Calculated properties

With r2SCAN on HSE06 geometries, we obtain for Al substituting for In in c-In2O3 (charge +1, spin 1/2, on the In site with 6 O at a mean 2.19 Å, about C2 symmetry, nucleus: In with 6 O at 2.12 to 2.24 Å, 5.1 Å from the atom with the most spin, mean of 2 alike) (remark: the isotropic part lacks core polarization) an indium-115 isotropic HFC constant of -9.12 MHz and a b(¹¹⁵In) (A∥ = a + 2b) of 0.44 MHz.
With DD-PBE0 on HSE06 geometries, we obtain for the Ga-vacancy pair (Ga_Zn–Vac_In) in InGaZnO4 [P2/m, monoclinic] (Ga and Zn ordered in rows, charge -1, spin 1/2, on the In site with 6 O at a mean 2.19 Å, about Cs symmetry, nucleus: In with 6 O at 2.11 to 2.29 Å, 3.97 Å from the atom with the most spin, mean of 2 alike) (remark: the isotropic part lacks core polarization) an indium-115 isotropic HFC constant of -2.79 MHz and a b(¹¹⁵In) (A∥ = a + 2b) of 0.25 MHz.